Task: estimate the r2SCAN meta-GGA result for silicon-site gallium in ZnAg2SiTe4 [I-42m, No. 121] (1 in 5) (remark: doubtful).
Answer: substitutional energy -0.80 eV